Calculated properties

r²SCAN+rVV10 run on hydroxylated monoclinic HfO2(-111), with 2.3 terminal OH and 2.3 bridging OH per nm², surface O atom (bonded to 2 Hf, and to Zr of the adsorbate; 0.7 Å below the adsorbate-free surface's top heavy atom) beside the adsorbed product of the step O-H* + O-Zr(NMe2)3* → (O)2Zr(NMe2)2* + HNMe2 (earlier: Zr(NMe2)4 binds at O-H and loses NMe2 as HNMe2), coverage 0.76 per nm² (remark: the product may have lower forms) finished: shortest bond length O-Hf = 2.03 Å, longest bond length O-Hf = 2.15 Å, bond length O-Zr (to the adsorbate) = 2.07 Å